{"formula": "scandium aluminum nitride Sc5Al3N8", "sg": "P4mm", "xc": "GGA-PBEsol", "volume [Å^3/atom]": 10.2}
{"formula": "Tl2PdCl3Br", "sg": "Amm2", "xc": "HSE", "computed Eg [eV]": 1.97}
{"formula": "Ba2AlVO6", "sg": "Fm-3m", "xc": "N12", "Voigt–Reuss–Hill shear modulus [GPa]": 112.3, "VRH Young's modulus [GPa]": 276.7, "elastic constant C11 [GPa]": 270.6, "elastic constant C12 [GPa]": 122.5, "elastic constant C44 [GPa]": 148.6}
{"formula": "calcium zirconium tin nitride Ca2ZrSnN4", "sg": "P2/m", "case": "at 4 GPa", "xc": "LDA", "volume [Å^3/atom]": 12.4}
{"formula": "Mo3W3Pt2", "sg": "R32", "case": "on the lattice of Ta3Mo3Pt2", "xc": "GGA-PBEsol", "remark": "without LO-TO splitting", "highest Γ-point phonon frequency [cm-1]": 234}
{"formula": "magnesium hafnium titanium oxide Mg2HfTiO6", "sg": "R3", "case": "+0.75% uniaxial strain along [0001]", "xc": "LAK", "computed Eg [eV]": 4.26}
{"formula": "AgLaZnIn2", "sg": "I4mm", "case": "on the lattice of MgLaZnIn2", "xc": "vdW-DF3-opt1", "near-Fermi-level density of states (DOS, window half-width ≈ 0.2 eV) [states/eV per atom]": 0.521}
{"formula": "BaPt2As", "sg": "I-42d", "case": "-3% uniaxial strain along [110], other dimensions held", "xc": "HSE", "remark": "doubtful", "strain energy [meV/atom]": 6.355}
{"formula": "TaNb3AsBi3", "sg": "Pmm2", "case": "-2.4% uniaxial strain along [010]", "xc": "MACE-MPA-0 (machine-learned potential)", "strain energy [meV/atom]": 2.083, "σ_uniaxial (tensile > 0) [GPa]": -1.226}
{"formula": "Ca8N2Sb2TeSe", "sg": "Amm2", "xc": "GGA-PBEsol", "B0 [GPa]": 51}
{"formula": "Ba2AgO2I", "sg": "R-3m", "xc": "PET-OMAD-S (machine-learned potential)", "lowest zone-center optical phonon frequency (negative if imaginary) [cm-1]": 39.78, "mean phonon thermal conductivity κph at a temperature of 300 K [W/(m K)]": 2.546, "basal-plane (⊥ c) lattice thermal conductivity at T = 300 K [W/(m K)]": 2.688, "c-axis κ_lat at 300 K [W/(m K)]": 2.261, "directionally averaged lattice thermal conductivity at 300 K without isotope scattering [W/(m K)]": 2.552}
{"formula": "Cs2Rb2NaLi3S4", "sg": "Fmm2", "xc": "PET-OMat-S (machine-learned potential)", "remark": "without LO-TO splitting", "highest Γ-point phonon frequency [cm-1]": 337}
{"formula": "Cs2BaCd2O4", "sg": "C2/m", "xc": "GGA-PBEsol", "θD from elastic constants [K]": 213.5}
{"formula": "SiGe3", "sg": "I-42d", "xc": "LDA", "remark": "doubtful: it includes the strain energy of another functional's geometry", "ΔEf [eV atom⁻¹]": 0.01}
{"formula": "strontium platinum antimonide SrPtSb2", "sg": "Cmmm", "xc": "optB88-vdW", "near-Fermi-level density of states (DOS, window half-width ≈ 0.2 eV) [states/eV per atom]": 0.199}
{"formula": "zinc oxide (ZnO)", "sg": "P42/mmc", "xc": "r2SCAN+SOC", "near-Fermi-level density of states (DOS, window half-width ≈ 0.2 eV) [states/eV per atom]": 0.031}